AM05 predicts that monoclinic AuSbO2 [P2_1/m, monoclinic] has an electron effective mass m* of 0.55 mₑ.
HLE17 predicts that cubic PdSrF6 [Fm-3m, cubic] (remark: doubtful) has an electron effective mass m* of 2.15 mₑ.
r²SCAN-L gives CsNbCl6 [R-3] (remark: doubtful) an electron effective mass m* of 2.21 mₑ.
OFR2 gives monoclinic CdCaF2Cl2 [P2/m, monoclinic] an electron effective mass m* of 0.50 mₑ.
DFT (PBEsol) gives tetragonal Al2SrTe4 [P4/nbm, tetragonal] an electron effective mass m* of 0.26 mₑ.
r2SCAN meta-GGA gives TiSi3C4 [P3m1] an electron effective mass m* of 0.92 mₑ.
DFT (PBEsol) predicts that trigonal Sr2CN2F2 [P-3m1, trigonal] has an electron effective mass m* of 0.61 mₑ.
AM05 predicts that BaCuSi2P3 [P21/m] (remark: doubtful: the gap is so narrow that the bands may be inverted) has an electron effective mass m* of 0.26 mₑ.
DFT-LDA predicts that cubic Al4ZnCdO8 [F-43m, cubic] has an electron effective mass m* of 0.34 mₑ.
DFT-LDA predicts that monoclinic Sn3CdCaO8 [Cm, monoclinic] has an electron effective mass m* of 0.28 mₑ.
DFT-LDA predicts that monoclinic Mg2Si2P3As [C2, monoclinic] has an electron effective mass m* of 0.34 mₑ.
r²SCAN+D3(BJ) gives Bi3AsS6 [R3m] an electron effective mass m* of 0.33 mₑ.
r²SCAN+D3(BJ)-ATM gives triclinic InAgCl3Br [P1, triclinic] an electron effective mass m* of 0.50 mₑ.
DFT-LDA gives rhombohedral Zn4SSeTe2 [R3m, rhombohedral] an electron effective mass m* of 0.10 mₑ.
DFT (PBEsol) predicts that cubic BaKSb [F-43m, cubic] has an electron effective mass m* of 0.23 mₑ.
r²SCAN+D3(BJ) predicts that Sr2Ca2I3Br5 [Cm] has an electron effective mass m* of 0.79 mₑ.
LAK gives hexagonal AuAgLi6O2 [P-6m2, hexagonal] an electron effective mass m* of 0.38 mₑ.
HSE06 hybrid DFT predicts that CsRbH2 [R3m] has an electron effective mass m* of 0.45 mₑ.
TASK predicts that KGeAs [P63mc] has an electron effective mass m* of 0.13 mₑ.
r²SCAN+D3(BJ)-ATM gives monoclinic AgAuCs4As2 [C2/m, monoclinic] an electron effective mass m* of 0.39 mₑ.
DFT (PBEsol) gives monoclinic Lu4Te3SeS3 [C2, monoclinic] an electron effective mass m* of 0.30 mₑ.
DFT (PBEsol) predicts that monoclinic Sn2LaKO6 [C2/m, monoclinic] has an electron effective mass m* of 0.46 mₑ.
DFT (PBEsol) predicts that tetragonal B2NP [P-4m2, tetragonal] (remark: doubtful) has an electron effective mass m* of 0.31 mₑ.
GLLB-SC gives rhombohedral PdSrBr6 [R-3, rhombohedral] an electron effective mass m* of 2.14 mₑ.